Compound	Space group	Functional	Remark	ΔH_mix relative to La₂Y₂N₃F₃ (Pm) and Lu₂Y₂N₃F₃ (Pm) [meV atom⁻¹]
LaLuY2N3F3	Pm	r²SCAN	doubtful: it includes the strain energy of another functional's geometry	16.10